Crystal & System & Method & Remark & Result \\
\hline
Ge(110) with H termination away from the reaction site & reaction SnCl3* + H* → SnCl2* + HCl(g) (elimination from an adsorbed fragment; the group's Cl leaves with the other site's H) at two bonded surface atoms (Ge-SnCl3 and Ge-H), cell cross-section 1.36 nm² parallel to the surface & RPBE//r2SCAN+rVV10 & not checked against measurements; no saddle was found; the path's product lies well above the lowest & activation energy E$_a$ 1.29 eV \\
bare p(2×2)-reconstructed Si(100) with tilted dimers & reaction AlCl3 → AlCl2* + Cl* (dissociative adsorption), calculated in a cell of 1.18 square nanometers & HSE06-D3(BJ)//r2SCAN+rVV10 & r2SCAN+rVV10 missed its lab check on barriers; a lower path may exist; the saddle may be that of another motion & transition-state energy above the adsorbed reactants 0.51 eV; energy of the activated complex with the isolated reactants taken as zero -1.87 eV; barrier ΔE‡ to the back reaction 0.27 eV \\
SiO$_2$ (amorphous, free surface OH: 1.4 nm⁻²) & etch step (*O)3Si(OH) + HF(g) + NH3(g) → (*O)2SiF(OH) + *OH + NH3(g) (HF breaking the Si-O back bond, with NH3 as the proton's relay), Si site, reactant r(Si-O) = 1.62, 1.63, 1.65, 1.66 Å, rupture of the 1.66 Å bond, A$_{cell}$ = 1.45 nm² & rev-vdW-DF2//r2SCAN+rVV10 & r2SCAN+rVV10 missed its lab check on barriers; a higher saddle may lie on the way; one patch of a glass that a learned potential made; one site of one small amorphous model; the saddle covers only a later part of the step; the saddle may be that of another motion; the surface is metastable, as it has a lower form & activation energy E$_a$ referenced to the path's starting point 0.22 eV; transition-state energy minus the sum of the isolated reactant energies -1.46 eV \\
Si$_{0.5}$Ge$_{0.5}$(100)-(2×1) slab with every dimer atom bonded to a single Cl & etch step H(g) → H (on its neighbour Si), with the surface's Si-Si parted (the first reaction of H• near the Si-Si back bond of (*GeCl)(*Si)2SiCl), near the site: one Si atom starts bonded to Si at 2.36, Si at 2.36, Si at 2.39, Ge at 2.41 Å, 1.22 nm² cell & HSE06-D3(BJ)//r2SCAN+rVV10 & this method missed its lab check on barriers; another bond may react more easily; one random arrangement of the alloy; semilocal DFT tends to lower or remove radicals' barriers; the saddle may be that of another motion & ΔE‡ relative to the adsorbed state 0.05 eV; relative energy of the transition state, with the separated reactants as zero 0.02 eV; activation barrier in the reverse direction 0.98 eV; overall barrier (largest rise from any state to a later one) 0.05 eV \\
anatase TiO$_2$(001) surface hydroxylated with 4.7 singly coordinated (terminal) OH per nm² & reaction O-H* + O-Ti(OH)3* → (O)2Ti(OH)2* + H2O (condensation; following O-H* + TiCl4 → O-TiCl3* + HCl and then O-TiCl3* + H2O → O-TiCl2(OH)* + HCl and then O-TiCl2(OH)* + H2O → O-TiCl(OH)2* + HCl and then O-TiCl(OH)2* + H2O → O-Ti(OH)3* + HCl; the grafted Ti is bonded to two O of the surface), cell cross-section 1.28 nm² parallel to the surface & RPBE//r2SCAN+rVV10 & not checked against measurements & activation energy E$_a$ 0.46 eV; activation energy of the reverse reaction starting from the adsorbed products 0.06 eV \\
clean GaN (10-10) facet & reaction N2H4(g) → NH2* + NH2* (dissociative adsorption; NH2 goes to the Ga atom and NH2 to the N atom) at two bonded surface atoms (bare Ga and bare N), cell cross-section 1.32 nm² parallel to the surface & ωB97M-V//r2SCAN+rVV10 & r2SCAN+rVV10 missed its lab check on barriers; its electronic state is in doubt & transition-state energy relative to the adsorbed state 3.67 eV; ΔE‡ measured from the infinitely separated reactants 1.56 eV; ΔE‡_rev 3.58 eV \\
β-Si3N4(0001) with 6.0 NH2 and 6.0 NH per nm² & reaction N-SiH(NH2)(NMe2)* + NH3 → N-SiH(NH2)2* + HNMe2 (co-reactant's ligand exchange; following N-H* + SiH(NMe2)3 → N-SiH(NMe2)2* + HNMe2 and then N-SiH(NMe2)2* + NH3 → N-SiH(NH2)(NMe2)* + HNMe2; the grafted Si is bonded to one NH of the surface), 1.50 nm² cell & r2SCAN+rVV10 & this method missed its lab check on barriers & transition-state energy above the adsorbed reactants 1.35 eV; energy of the activated complex with the isolated reactants taken as zero 0.99 eV; E$_a$,rev (from adsorbed products) 1.25 eV \\
bare amorphous Al2O3 & etch step CHF3(g) → CF2 (near the surface, with no covalent bond to it) + F (on 1 Al) + H (on 1 O) (CHF3 breaking its C-F bond), 1.11 nm² cell & rev-vdW-DF2//r2SCAN+rVV10 & not checked against measurements; one patch of a glass that a learned potential made; other bonds change too & intrinsic activation barrier (referenced to the adsorbed reactants) 0.51 eV; transition-state energy minus the sum of the isolated reactant energies -0.01 eV; backward activation energy E$_a$,b 0.23 eV \\
AlF$_3$/α-AlF$_3$(01-12) with one AlF$_3$ unit added & ligand transfer F* + AlCl3 → Cl* + AlFCl2, which hands Cl to the added Al atom (originally bonded to 5 F), simulation cell with a 1.92 nm² cross-section parallel to the surface & HSE06-D3(BJ)//r2SCAN+rVV10 & r2SCAN+rVV10 missed its lab check on barriers; a higher saddle may lie on the way; a lower path may exist; the barrier may be largely the molecule's release from another site & ΔE‡ relative to the adsorbed state 1.89 eV; relative energy of the transition state, with the separated reactants as zero -0.53 eV; E$_a$,rev (from the adsorbed products) 0.95 eV \\
hydroxylated m-HfO$_2$(-111) with 2.3 terminal and 2.3 bridging OH groups per nm² & reaction O-GaEt2* + H2O → O-GaEt(OH)* + C2H6 (co-reactant's ligand exchange; following O-H* + GaEt3 → O-GaEt2* + C2H6; the grafted Ga is bonded to one O and one OH of the surface), cell cross-section 1.31 nm² parallel to the surface & HSE06-D3(BJ)//r2SCAN+rVV10 & r2SCAN+rVV10 missed its lab check on barriers; a higher saddle may lie on the way; the barrier may be largely the molecule's release from another site; the saddle covers only a later part of the step & transition-state energy relative to the adsorbed state 1.39 eV; ΔE‡ measured from the infinitely separated reactants 0.06 eV \\
H-covered AlN(0001) & reaction AlCH3(g) + H* → AlH(CH3)* (insertion in a surface bond) at a surface Al atom, H on three top atoms in four, 1.00 nm² cell & HSE06-D3(BJ)//r2SCAN+rVV10 & not checked against measurements & transition-state energy relative to the adsorbed state 1.48 eV; ΔE‡ measured from the infinitely separated reactants -1.91 eV; ΔE‡_rev 1.18 eV \\